Relaxed structures from a DFT study of Sc on Si's site at the C core of the basal 30° Shockley partial in SiC (P63mc)

They can include metastable forms and reference structures, such as a clean host or a free molecule. Learned potentials proposed many of the starting structures, and made any amorphous part.

The defect in the dipole's cell (C448ScSi447, charge -1), relaxed in r2SCAN:
896
Lattice="19.1785 -20.1684 -0.681 18.2296 20.1684 0.7312 0 0 12.3107" pbc="T T T"
Si 11.851 0.22 0.044
Si 20.82 -2.2 0.127
C 15.411 -0.336 0.077
C 17.268 -17.957 0.194
Si 20.831 -17.331 0.199
C 20.9 -5.354 0.239
Si 19.107 -4.73 0.226
C 19.058 -2.836 0.152
C 24.435 -2.799 0.181
Si 15.493 -2.225 0.192
Si 26.21 -2.136 0.193
C 15.551 -15.436 0.286
C 20.883 -15.44 0.251
Si 19.111 -14.808 0.261
C 19.139 -12.914 0.292
C 24.499 -12.924 0.313
Si 15.584 -12.29 0.326
Si 20.923 -12.289 0.292
C 15.593 -10.408 0.326
C 20.931 -10.398 0.302
Si 17.37 -9.774 0.302
Si 22.713 -9.761 0.322
C 17.365 -7.885 0.284
C 22.707 -7.86 0.315
Si 15.585 -7.267 0.3
Si 20.919 -7.244 0.282
C 15.57 -5.388 0.273
Si 13.788 -4.772 0.323
Si 24.474 -4.695 0.275
C 13.757 -2.899 0.296
C 13.805 -12.906 0.366
C 10.256 -10.394 0.432
C 26.286 -10.4 0.382
Si 12.037 -9.778 0.379
Si 28.07 -9.766 0.447
C 12.033 -7.9 0.361
Si 10.252 -7.292 0.429
Si 26.285 -7.209 0.39
C 10.246 -5.428 0.443
C 26.282 -5.297 0.356
Si 10.244 -2.342 0.402
C 28.066 -7.852 0.474
Si 8.476 -4.793 0.511
Si 29.896 -4.697 0.542
C 31.674 -5.349 0.596
C 8.476 -2.92 0.56
C 29.941 -2.8 0.603
C 3.215 -2.845 0.676
Si 4.994 -2.219 0.666
Si 31.754 -2.191 0.69
Si 8.64 0.234 0.655
C 5.051 -0.325 0.775
C 31.88 -0.297 0.838
Si 3.313 0.315 0.791
Si 35.42 0.321 0.841
Si 30.143 0.344 0.91
C 3.418 2.206 0.878
Si 7.046 2.789 0.942
C 8.837 2.114 0.995
C 30.202 2.242 1.025
Si 33.738 2.845 0.962
C 7.086 4.689 0.995
Si 5.301 5.34 0.965
Si 7.111 7.862 1.038
Si 28.48 2.971 1.141
Si 10.696 5.294 1.111
Si 32.016 5.373 1.07
C 10.689 7.214 1.117
C 12.494 4.678 1.237
C 28.49 4.826 1.163
Si 26.709 5.419 1.24
C 26.708 7.295 1.233
Si 12.472 7.855 1.197
Si 28.487 7.903 1.175
C 12.463 9.758 1.21
Si 24.926 10.397 1.233
C 24.927 12.276 1.233
Si 12.473 12.924 1.245
C 25 2.252 1.312
Si 12.516 2.769 1.317
C 17.866 4.725 1.347
C 23.183 4.752 1.318
Si 16.074 5.345 1.311
Si 21.403 5.372 1.336
C 16.053 7.245 1.273
C 21.384 7.264 1.305
Si 17.827 7.874 1.297
Si 23.153 7.896 1.283
C 17.818 9.765 1.289
C 23.149 9.774 1.268
Si 14.248 10.39 1.257
Si 19.596 10.398 1.292
C 14.253 12.293 1.28
C 19.604 12.292 1.303
Si 17.828 12.915 1.309
Si 23.159 12.908 1.277
C 17.853 14.805 1.343
C 23.172 14.79 1.312
Si 16.082 15.439 1.34
Si 21.41 15.431 1.345
Si 25.075 0.353 1.433
C 14.337 2.182 1.401
C 19.708 2.215 1.418
Si 17.915 2.834 1.412
Si 23.224 2.865 1.366
C 16.132 17.334 1.403
Si 17.922 17.964 1.422
C 23.347 -0.297 1.52
Si 19.812 0.32 1.526
C 18 19.86 1.501
C 18.071 -0.324 1.563
Si 14.451 0.285 1.581
C 19.927 -17.958 1.724
Si 18.164 -17.328 1.741
C 16.405 -2.853 1.728
C 21.735 -2.823 1.689
Si 18.155 -2.211 1.679
Si 23.503 -2.181 1.684
C 12.666 -0.363 1.696
C 18.213 -15.44 1.795
Si 16.445 -14.806 1.825
Si 21.79 -14.814 1.799
C 21.816 -12.915 1.829
Si 18.25 -12.291 1.835
Si 23.605 -12.292 1.85
C 18.26 -10.404 1.84
Si 20.038 -9.768 1.838
C 14.697 -7.888 1.849
C 20.032 -7.873 1.823
Si 18.249 -7.254 1.816
C 18.23 -5.369 1.778
C 23.584 -5.334 1.816
Si 16.445 -4.743 1.791
Si 21.784 -4.718 1.772
C 27.209 -2.72 1.813
Si 12.835 -2.245 1.814
C 16.47 -12.915 1.856
Si 12.923 -12.277 1.916
C 12.928 -10.402 1.91
C 23.609 -10.394 1.867
Si 14.703 -9.775 1.869
Si 25.393 -9.758 1.911
C 25.388 -7.846 1.917
Si 12.914 -7.275 1.889
Si 23.598 -7.229 1.859
C 12.897 -5.397 1.877
Si 27.192 -4.653 1.901
Si 9.364 -9.778 1.981
C 9.361 -7.905 1.974
Si 7.589 -7.279 2.033
Si 28.966 -7.222 2.031
C 28.976 -5.315 2.049
Si 11.119 -4.772 1.965
C 11.077 -2.86 1.992
C 7.595 -5.406 2.062
Si 5.838 -4.751 2.117
Si 7.659 -2.262 2.14
Si 29.053 -2.159 2.143
Si 32.582 -4.721 2.159
C 5.869 -2.858 2.18
C 32.633 -2.824 2.228
Si 2.346 -2.208 2.226
C 7.794 -0.369 2.24
Si 34.432 -2.201 2.269
C 2.411 -0.313 2.307
Si 0.662 0.32 2.324
Si 6.01 0.288 2.3
Si 27.637 0.55 2.346
C 34.52 -0.306 2.369
Si 32.762 0.329 2.403
Si 4.34 2.822 2.434
C 29.275 -0.293 2.455
C 6.117 2.178 2.451
C 32.844 2.219 2.497
C 4.39 4.716 2.489
Si 9.779 2.725 2.613
Si 31.092 2.861 2.567
C 9.789 4.648 2.619
C 31.124 4.749 2.615
Si 8 5.31 2.557
C 8.006 7.225 2.582
Si 9.792 7.851 2.647
C 27.621 2.368 2.704
Si 29.369 5.417 2.695
C 13.374 7.232 2.747
C 29.376 7.293 2.706
C 9.786 9.759 2.675
Si 11.568 10.396 2.74
Si 25.852 2.917 2.822
C 15.191 4.712 2.85
C 25.827 4.79 2.796
Si 13.392 5.325 2.779
Si 24.053 5.396 2.842
C 18.722 7.255 2.843
C 24.042 7.28 2.82
Si 15.153 7.864 2.8
Si 20.493 7.883 2.842
Si 25.817 7.902 2.778
C 15.144 9.76 2.801
C 20.486 9.77 2.829
C 25.814 9.774 2.763
Si 16.925 10.394 2.826
Si 22.262 10.402 2.812
C 11.569 12.304 2.769
C 16.932 12.292 2.843
C 22.267 12.289 2.818
Si 15.153 12.916 2.829
Si 20.496 12.915 2.843
C 11.605 2.133 2.869
C 22.359 2.23 2.924
Si 15.237 2.819 2.928
Si 20.578 2.847 2.943
C 20.528 4.736 2.886
Si 18.744 5.359 2.879
C 15.179 14.809 2.863
C 20.516 14.801 2.877
Si 18.75 15.436 2.892
C 26.056 -0.247 2.987
Si 22.451 0.335 3.039
C 17.041 2.204 2.96
C 18.793 17.33 2.952
C 15.418 -0.34 3.111
C 20.71 -0.312 3.083
Si 17.158 0.307 3.073
C 19.06 -2.837 3.232
Si 20.82 -2.199 3.207
C 17.268 -17.957 3.271
Si 20.834 -17.332 3.275
C 20.885 -15.441 3.328
Si 19.112 -14.809 3.338
C 15.568 -5.383 3.346
C 20.9 -5.355 3.318
Si 19.108 -4.73 3.305
C 13.754 -2.878 3.335
C 24.451 -2.786 3.257
Si 15.5 -2.227 3.252
Si 26.237 -2.117 3.277
Si 11.798 0.248 3.272
C 15.551 -15.435 3.364
C 13.806 -12.906 3.444
C 19.139 -12.914 3.369
C 24.497 -12.921 3.391
Si 15.584 -12.29 3.403
Si 20.924 -12.289 3.369
C 15.593 -10.408 3.402
C 20.932 -10.398 3.379
Si 17.369 -9.774 3.38
Si 22.713 -9.762 3.4
C 12.032 -7.901 3.439
C 17.364 -7.883 3.36
C 22.707 -7.862 3.393
Si 15.584 -7.265 3.377
Si 20.919 -7.244 3.36
C 26.284 -5.297 3.432
Si 13.787 -4.764 3.388
Si 24.48 -4.689 3.352
C 10.255 -10.393 3.511
C 26.287 -10.4 3.459
Si 12.036 -9.779 3.456
Si 28.07 -9.765 3.523
Si 10.253 -7.29 3.497
Si 26.285 -7.209 3.466
C 10.248 -5.423 3.512
C 28.067 -7.852 3.551
Si 8.478 -4.792 3.599
Si 29.895 -4.699 3.624
Si 10.235 -2.321 3.623
C 31.673 -5.349 3.674
C 8.476 -2.92 3.667
C 3.218 -2.844 3.748
C 29.937 -2.802 3.693
Si 4.998 -2.22 3.736
Si 31.749 -2.187 3.775
C 5.073 -0.325 3.815
Si 3.324 0.313 3.848
C 31.86 -0.293 3.934
Si 8.591 0.262 3.863
Si 35.421 0.321 3.92
Si 30.103 0.352 4.005
C 3.423 2.204 3.953
Si 7.036 2.804 4.025
Si 33.738 2.846 4.04
Si 5.299 5.344 4.043
C 8.81 2.141 4.085
C 30.205 2.24 4.11
C 7.08 4.699 4.074
Si 32.017 5.373 4.148
Si 7.111 7.862 4.116
C 10.22 -0.505 4.16
Si 28.474 2.927 4.228
C 28.486 4.801 4.245
Si 10.7 5.299 4.187
C 10.69 7.218 4.194
C 12.504 4.695 4.308
Si 26.711 5.414 4.318
C 16.053 7.247 4.35
C 26.709 7.292 4.31
Si 12.473 7.857 4.271
Si 28.486 7.905 4.253
C 12.464 9.759 4.286
C 23.149 9.775 4.345
Si 14.249 10.391 4.334
Si 24.926 10.399 4.31
C 24.928 12.279 4.31
Si 12.472 12.924 4.323
C 25 2.262 4.387
Si 12.539 2.797 4.397
Si 23.224 2.866 4.442
C 17.866 4.726 4.424
C 23.182 4.753 4.395
Si 16.075 5.348 4.39
Si 21.403 5.372 4.414
C 21.383 7.264 4.383
Si 17.827 7.875 4.375
Si 23.153 7.896 4.361
C 17.818 9.766 4.367
Si 19.596 10.398 4.37
C 14.253 12.293 4.358
C 19.603 12.292 4.381
Si 17.828 12.915 4.387
Si 23.159 12.909 4.353
C 17.853 14.805 4.421
C 23.173 14.791 4.385
Si 16.082 15.438 4.418
Si 21.411 15.432 4.42
Si 25.115 0.37 4.494
C 14.362 2.192 4.472
C 19.709 2.216 4.496
Si 17.916 2.834 4.491
C 16.132 17.334 4.48
Si 17.922 17.964 4.5
C 18.063 -0.321 4.636
C 23.367 -0.288 4.582
Si 14.55 0.293 4.636
Si 19.808 0.319 4.601
C 18 19.859 4.582
C 12.859 -0.37 4.697
C 19.931 -17.96 4.801
Si 18.166 -17.33 4.819
Si 21.786 -4.716 4.848
C 16.397 -2.849 4.802
C 21.739 -2.82 4.765
Si 18.151 -2.21 4.755
Si 23.508 -2.173 4.757
C 18.214 -15.44 4.873
Si 16.445 -14.806 4.903
Si 21.788 -14.811 4.876
C 16.469 -12.914 4.934
C 21.815 -12.913 4.906
Si 18.251 -12.291 4.913
Si 23.604 -12.292 4.928
C 18.26 -10.404 4.918
C 23.609 -10.394 4.945
Si 14.707 -9.779 4.946
Si 20.038 -9.768 4.915
C 14.707 -7.898 4.926
C 20.031 -7.873 4.901
Si 18.248 -7.254 4.893
Si 23.598 -7.229 4.934
C 12.929 -5.428 4.948
C 18.228 -5.367 4.856
C 23.585 -5.333 4.891
Si 16.441 -4.741 4.869
C 27.199 -2.73 4.895
Si 12.887 -2.261 4.881
Si 12.924 -12.276 4.993
C 12.928 -10.4 4.988
Si 25.393 -9.756 4.988
C 25.388 -7.844 4.994
Si 12.93 -7.29 4.964
Si 11.159 -4.835 5.035
Si 27.189 -4.656 4.979
C 11.175 -3.006 5.047
Si 9.366 -9.771 5.06
C 9.365 -7.892 5.053
Si 7.589 -7.278 5.111
Si 28.965 -7.223 5.109
C 7.591 -5.406 5.14
C 28.974 -5.319 5.128
Si 5.831 -4.755 5.195
Si 32.584 -4.723 5.236
Si 7.608 -2.249 5.22
Si 29.023 -2.147 5.222
C 5.845 -2.869 5.258
C 32.637 -2.827 5.304
Si 2.355 -2.208 5.303
Si 34.434 -2.201 5.345
C 7.619 -0.355 5.324
C 2.435 -0.312 5.383
C 34.526 -0.306 5.444
Si 0.674 0.318 5.401
Si 5.932 0.305 5.386
C 29.163 -0.262 5.516
Si 32.774 0.331 5.473
C 6.098 2.192 5.529
Si 4.332 2.833 5.513
C 32.848 2.22 5.574
Si 31.096 2.863 5.641
C 4.384 4.723 5.566
Si 8.003 5.314 5.634
Si 9.807 2.741 5.679
C 9.796 4.66 5.694
C 31.126 4.75 5.692
C 8.006 7.228 5.66
Si 9.792 7.855 5.724
C 27.591 2.372 5.777
Si 29.371 5.42 5.764
C 13.377 7.246 5.822
C 29.377 7.295 5.78
C 9.786 9.762 5.751
C 25.816 9.777 5.84
Si 11.569 10.396 5.817
C 11.569 12.304 5.847
C 10.261 -0.502 5.91
C 11.646 2.161 5.919
Si 25.837 2.928 5.897
C 15.191 4.72 5.928
C 25.821 4.797 5.876
Si 13.396 5.344 5.855
Si 24.05 5.4 5.92
C 18.721 7.255 5.921
C 24.042 7.283 5.897
Si 15.155 7.869 5.877
Si 20.492 7.883 5.92
Si 25.817 7.903 5.855
C 15.145 9.763 5.879
C 20.486 9.77 5.907
Si 16.926 10.395 5.904
Si 22.262 10.402 5.889
C 16.933 12.292 5.92
C 22.268 12.291 5.895
Si 15.154 12.916 5.907
Si 20.496 12.915 5.921
C 15.18 14.808 5.94
C 25.95 -0.284 6.044
C 17.043 2.208 6.04
C 22.362 2.23 6.002
Si 15.236 2.825 6.011
Si 20.578 2.846 6.022
C 20.528 4.736 5.964
Si 18.744 5.359 5.958
C 20.518 14.803 5.955
Si 18.751 15.437 5.97
C 18.797 17.332 6.029
Si 22.46 0.335 6.109
Si 27.591 0.554 6.14
C 15.442 -0.33 6.2
C 20.713 -0.311 6.158
Si 11.918 0.26 6.161
Si 17.167 0.311 6.161
C 17.268 -17.957 6.349
C 19.058 -2.835 6.308
C 24.434 -2.799 6.337
Si 15.503 -2.219 6.336
Si 20.82 -2.199 6.283
Si 26.209 -2.136 6.349
Si 20.834 -17.332 6.354
C 15.551 -15.436 6.442
C 20.885 -15.442 6.406
Si 19.112 -14.809 6.416
C 19.14 -12.914 6.447
Si 20.924 -12.289 6.447
C 17.365 -7.884 6.439
Si 20.919 -7.243 6.437
C 15.57 -5.385 6.426
C 20.9 -5.354 6.395
Si 19.107 -4.729 6.382
Si 24.474 -4.695 6.431
C 13.764 -2.89 6.417
C 13.805 -12.906 6.522
C 24.498 -12.922 6.468
Si 15.584 -12.289 6.482
Si 26.286 -12.3 6.511
C 15.593 -10.406 6.482
C 20.932 -10.398 6.457
C 26.285 -10.396 6.535
Si 12.036 -9.774 6.535
Si 17.37 -9.774 6.458
Si 22.713 -9.761 6.477
C 12.033 -7.894 6.517
C 22.707 -7.86 6.47
Si 15.585 -7.264 6.455
Si 26.285 -7.209 6.544
C 26.282 -5.297 6.511
Si 13.791 -4.763 6.465
Si 10.26 -2.3 6.518
C 10.257 -10.393 6.588
Si 28.07 -9.764 6.602
C 28.067 -7.851 6.629
Si 10.255 -7.279 6.585
C 10.254 -5.405 6.597
Si 8.483 -4.781 6.666
Si 29.896 -4.698 6.697
C 8.493 -2.904 6.71
C 31.674 -5.348 6.751
C 3.22 -2.843 6.83
C 29.941 -2.8 6.758
Si 5.001 -2.22 6.82
Si 31.754 -2.191 6.846
Si 8.68 0.259 6.768
C 5.077 -0.325 6.923
Si 3.328 0.313 6.944
C 31.88 -0.297 6.993
Si 35.42 0.321 6.996
C 3.423 2.204 7.033
Si 30.142 0.344 7.066
C 8.845 2.132 7.141
Si 7.052 2.794 7.095
Si 33.739 2.845 7.118
C 7.084 4.694 7.149
Si 5.301 5.341 7.119
C 30.202 2.242 7.181
Si 32.016 5.374 7.226
Si 28.48 2.971 7.297
C 28.49 4.826 7.319
Si 10.696 5.313 7.268
C 10.687 7.228 7.271
Si 12.473 7.858 7.35
Si 28.487 7.904 7.33
C 12.505 4.725 7.375
Si 26.709 5.42 7.395
C 16.051 7.248 7.429
C 26.708 7.296 7.388
Si 23.153 7.896 7.439
C 12.465 9.76 7.365
C 17.818 9.766 7.445
C 23.149 9.775 7.423
Si 14.249 10.392 7.412
Si 19.596 10.399 7.447
Si 24.926 10.397 7.387
C 14.254 12.294 7.436
C 24.927 12.276 7.385
Si 12.473 12.925 7.401
Si 23.159 12.909 7.432
C 14.344 2.201 7.549
C 24.999 2.252 7.468
Si 12.515 2.827 7.471
Si 23.223 2.864 7.523
C 17.865 4.727 7.503
C 23.182 4.753 7.474
Si 16.073 5.348 7.47
Si 21.402 5.372 7.492
C 21.383 7.264 7.461
Si 17.826 7.875 7.453
C 19.604 12.293 7.458
Si 17.828 12.916 7.465
C 17.853 14.806 7.498
C 23.174 14.791 7.466
Si 16.082 15.439 7.496
Si 21.412 15.432 7.5
Si 25.074 0.353 7.589
C 19.708 2.216 7.575
Si 17.916 2.835 7.57
C 16.132 17.334 7.558
Si 17.922 17.964 7.578
C 12.802 -0.39 7.655
C 18.065 -0.321 7.72
C 23.345 -0.297 7.677
Si 14.483 0.295 7.698
Si 19.808 0.32 7.683
C 18 19.859 7.657
C 21.733 -2.822 7.845
Si 18.152 -2.209 7.835
Si 23.502 -2.181 7.84
C 19.929 -17.959 7.879
Si 18.166 -17.329 7.896
C 18.213 -15.44 7.95
C 18.229 -5.367 7.933
Si 16.443 -4.74 7.946
Si 21.783 -4.717 7.927
C 16.4 -2.849 7.882
Si 12.86 -2.213 7.941
Si 16.445 -14.806 7.98
Si 21.791 -14.814 7.954
C 16.47 -12.915 8.011
C 21.816 -12.915 7.984
Si 18.251 -12.291 7.991
Si 23.604 -12.291 8.005
C 18.26 -10.404 7.995
C 23.609 -10.393 8.022
Si 14.702 -9.771 8.024
Si 20.039 -9.768 7.993
C 14.694 -7.882 8.004
C 20.032 -7.872 7.978
Si 12.912 -7.262 8.043
Si 18.249 -7.253 7.971
Si 23.598 -7.229 8.014
C 12.894 -5.377 8.026
C 23.583 -5.333 7.972
C 27.208 -2.72 7.969
Si 12.923 -12.276 8.071
C 12.928 -10.4 8.065
Si 9.365 -9.775 8.135
Si 25.393 -9.756 8.066
C 9.362 -7.9 8.126
C 25.388 -7.844 8.073
Si 11.117 -4.734 8.123
Si 27.192 -4.653 8.057
C 11.072 -2.782 8.149
Si 7.588 -7.279 8.184
Si 28.966 -7.222 8.186
C 7.596 -5.409 8.208
C 28.976 -5.315 8.205
Si 5.841 -4.749 8.271
Si 32.582 -4.721 8.315
C 5.877 -2.855 8.332
Si 7.673 -2.262 8.295
Si 29.052 -2.159 8.298
C 32.633 -2.824 8.384
Si 2.349 -2.208 8.38
Si 34.432 -2.201 8.424
C 7.846 -0.369 8.385
C 2.418 -0.313 8.458
C 34.52 -0.306 8.524
Si 0.667 0.319 8.477
Si 6.037 0.288 8.453
Si 27.636 0.55 8.501
C 29.275 -0.293 8.61
Si 32.762 0.329 8.559
C 6.125 2.178 8.604
Si 4.345 2.821 8.589
C 4.391 4.716 8.644
C 32.844 2.219 8.652
Si 31.092 2.861 8.722
Si 7.988 5.332 8.712
C 7.997 7.241 8.737
Si 9.779 2.78 8.763
C 9.761 4.694 8.771
C 31.124 4.749 8.77
Si 29.369 5.418 8.85
Si 9.789 7.856 8.803
C 9.785 9.763 8.83
C 27.62 2.368 8.859
Si 13.39 5.337 8.936
C 13.374 7.241 8.905
C 29.376 7.294 8.861
Si 25.817 7.903 8.933
C 25.815 9.775 8.917
Si 11.569 10.396 8.896
C 11.57 12.304 8.925
C 11.577 2.337 8.97
Si 25.852 2.918 8.978
C 15.187 4.714 9.009
C 20.527 4.736 9.042
C 25.827 4.79 8.952
Si 18.742 5.359 9.036
Si 24.053 5.396 8.997
C 18.72 7.255 8.999
C 24.043 7.281 8.975
Si 15.153 7.867 8.957
Si 20.492 7.883 8.998
C 15.144 9.762 8.957
C 20.486 9.77 8.985
Si 16.925 10.395 8.981
Si 22.262 10.402 8.967
C 16.932 12.292 8.998
C 22.267 12.29 8.972
Si 15.153 12.916 8.985
Si 20.496 12.915 8.998
C 15.179 14.809 9.018
C 20.517 14.802 9.032
Si 18.75 15.436 9.047
C 26.056 -0.247 9.142
C 17.037 2.205 9.118
C 22.358 2.23 9.08
Si 15.229 2.815 9.084
Si 20.576 2.847 9.1
C 18.795 17.33 9.106
C 20.704 -0.312 9.241
Si 17.144 0.307 9.235
Si 22.447 0.335 9.196
C 15.404 -0.336 9.27
C 17.268 -17.957 9.426
Si 20.835 -17.332 9.429
C 19.054 -2.835 9.389
C 24.451 -2.786 9.413
Si 15.489 -2.222 9.409
Si 20.816 -2.199 9.363
Si 26.237 -2.117 9.433
Sc 11.655 0.22 9.357
C 15.551 -15.435 9.519
C 20.885 -15.441 9.483
Si 19.112 -14.809 9.494
C 19.139 -12.914 9.524
C 24.495 -12.919 9.547
Si 20.924 -12.289 9.524
C 20.931 -10.398 9.535
Si 17.369 -9.773 9.535
C 17.364 -7.882 9.515
C 22.706 -7.861 9.549
Si 15.583 -7.262 9.532
Si 20.918 -7.244 9.516
C 15.566 -5.381 9.501
C 20.898 -5.354 9.474
Si 13.786 -4.755 9.542
Si 19.105 -4.729 9.461
Si 24.48 -4.689 9.508
C 13.746 -2.874 9.489
C 13.806 -12.906 9.598
Si 15.584 -12.289 9.557
Si 26.285 -12.301 9.591
C 15.593 -10.406 9.556
C 26.285 -10.396 9.616
Si 12.037 -9.775 9.61
Si 22.713 -9.762 9.555
C 12.034 -7.896 9.593
Si 10.254 -7.285 9.649
Si 26.285 -7.209 9.622
C 26.284 -5.297 9.587
C 10.256 -10.392 9.665
Si 28.07 -9.764 9.68
C 28.067 -7.851 9.707
C 10.248 -5.416 9.663
C 31.673 -5.349 9.829
Si 8.469 -4.804 9.753
Si 29.895 -4.699 9.78
C 8.451 -2.948 9.82
C 29.937 -2.802 9.848
C 3.22 -2.843 9.902
Si 10.197 -2.323 9.85
Si 5.003 -2.22 9.89
Si 31.749 -2.187 9.93
C 5.079 -0.324 9.963
Si 3.328 0.313 9.998
C 31.86 -0.293 10.089
Si 8.578 0.255 10.067
Si 35.422 0.321 10.074
C 3.424 2.204 10.107
Si 30.103 0.352 10.161
C 8.81 2.148 10.237
Si 7.035 2.807 10.181
Si 33.739 2.846 10.195
C 7.075 4.704 10.229
Si 5.296 5.346 10.2
C 30.205 2.24 10.265
Si 10.693 5.306 10.342
Si 32.017 5.374 10.303
Si 28.474 2.927 10.383
C 28.486 4.802 10.4
C 10.687 7.223 10.351
Si 12.472 7.855 10.431
Si 28.487 7.906 10.408
C 12.464 9.759 10.444
C 24.999 2.261 10.542
Si 12.514 2.812 10.529
C 12.502 4.713 10.476
Si 16.07 5.345 10.547
Si 26.711 5.414 10.473
C 16.05 7.246 10.508
C 21.384 7.264 10.538
C 26.709 7.293 10.465
Si 17.825 7.874 10.531
Si 23.153 7.896 10.516
C 17.818 9.765 10.522
C 23.149 9.775 10.5
Si 14.248 10.391 10.49
Si 19.596 10.398 10.525
Si 24.926 10.398 10.464
C 14.253 12.293 10.513
C 19.604 12.292 10.536
C 24.928 12.278 10.462
Si 12.473 12.924 10.479
Si 17.828 12.915 10.543
Si 23.16 12.909 10.507
C 23.174 14.792 10.539
C 10.075 -0.614 10.563
Si 25.114 0.37 10.649
C 14.337 2.18 10.623
Si 17.911 2.832 10.648
Si 23.224 2.865 10.597
C 17.863 4.724 10.581
C 23.182 4.753 10.551
Si 21.403 5.372 10.569
C 17.853 14.805 10.576
Si 16.082 15.438 10.573
Si 21.412 15.432 10.575
C 16.133 17.334 10.635
C 23.366 -0.289 10.737
C 19.704 2.215 10.654
Si 17.923 17.964 10.655
C 18.001 19.859 10.735
C 18.047 -0.322 10.8
Si 14.502 0.269 10.806
Si 19.797 0.319 10.761
C 21.738 -2.82 10.92
Si 18.143 -2.21 10.914
Si 23.507 -2.173 10.912
C 19.931 -17.959 10.956
Si 18.166 -17.33 10.974
C 18.213 -15.44 11.028
Si 21.786 -14.809 11.033
Si 18.247 -7.253 11.049
C 18.225 -5.367 11.011
C 23.584 -5.334 11.046
Si 16.437 -4.739 11.025
Si 21.785 -4.716 11.004
C 16.388 -2.847 10.962
C 27.2 -2.73 11.05
C 12.871 -0.457 11.002
Si 16.445 -14.806 11.058
C 16.469 -12.914 11.089
C 21.814 -12.912 11.062
Si 12.924 -12.276 11.148
Si 18.25 -12.29 11.068
Si 23.604 -12.292 11.084
C 12.929 -10.4 11.142
C 18.259 -10.404 11.073
C 23.609 -10.394 11.101
Si 14.708 -9.78 11.101
Si 20.038 -9.768 11.071
Si 25.393 -9.756 11.145
C 14.708 -7.9 11.081
C 20.031 -7.873 11.056
Si 12.932 -7.289 11.12
Si 23.598 -7.229 11.09
C 12.931 -5.428 11.106
Si 27.19 -4.656 11.135
Si 12.881 -2.283 11.065
Si 9.366 -9.772 11.213
C 9.365 -7.895 11.204
C 25.388 -7.844 11.151
Si 11.154 -4.849 11.198
C 11.168 -3.033 11.235
Si 7.587 -7.283 11.266
Si 28.965 -7.223 11.265
C 7.586 -5.416 11.296
C 28.974 -5.319 11.283
Si 5.829 -4.755 11.351
Si 32.584 -4.723 11.391
C 5.838 -2.87 11.417
Si 7.601 -2.246 11.376
Si 29.023 -2.147 11.377
C 32.638 -2.827 11.459
Si 2.355 -2.208 11.457
Si 34.434 -2.201 11.5
C 2.434 -0.312 11.534
C 7.571 -0.35 11.513
C 34.527 -0.306 11.598
Si 0.673 0.318 11.554
Si 5.904 0.311 11.553
Si 32.774 0.331 11.627
C 29.163 -0.262 11.671
C 6.091 2.198 11.686
C 32.848 2.22 11.729
Si 4.329 2.837 11.669
C 4.382 4.726 11.723
Si 9.793 2.73 11.835
Si 31.096 2.863 11.796
C 31.126 4.75 11.847
Si 8.001 5.311 11.789
C 8.005 7.227 11.815
C 27.592 2.372 11.932
C 9.792 4.653 11.851
Si 29.371 5.42 11.919
C 29.377 7.295 11.935
Si 9.791 7.852 11.881
C 9.785 9.76 11.909
C 25.822 4.797 12.031
Si 13.39 5.33 12.02
C 13.374 7.236 11.987
Si 15.153 7.866 12.035
Si 25.817 7.903 12.01
C 15.144 9.761 12.034
C 25.816 9.777 11.995
Si 11.569 10.395 11.973
Si 22.262 10.402 12.045
C 11.569 12.303 12.002
C 22.269 12.291 12.05
C 11.625 2.133 12.068
Si 25.837 2.928 12.052
C 15.186 4.709 12.087
C 20.529 4.735 12.119
Si 18.744 5.359 12.112
Si 24.05 5.4 12.074
C 18.721 7.255 12.076
C 24.042 7.283 12.053
Si 20.493 7.883 12.075
C 20.486 9.77 12.062
Si 16.925 10.394 12.059
C 16.932 12.292 12.076
Si 15.154 12.915 12.062
Si 20.497 12.915 12.076
C 15.18 14.808 12.096
C 20.518 14.802 12.109
Si 18.751 15.437 12.125
C 10.197 -0.55 12.186
C 25.95 -0.284 12.198
C 17.032 2.204 12.198
C 22.362 2.23 12.157
Si 15.222 2.81 12.16
Si 20.578 2.846 12.176
C 18.797 17.332 12.184
C 20.713 -0.312 12.312
Si 17.148 0.307 12.331
Si 22.459 0.335 12.263
Si 27.591 0.554 12.295
